Computed values

Formula; Space group; Functional; Softest optical mode frequency at q = 0 (negative if unstable) [cm⁻¹]
chalcopyrite CdGeAs2; I-42d; PET-OMat-S (machine-learned potential); 39.38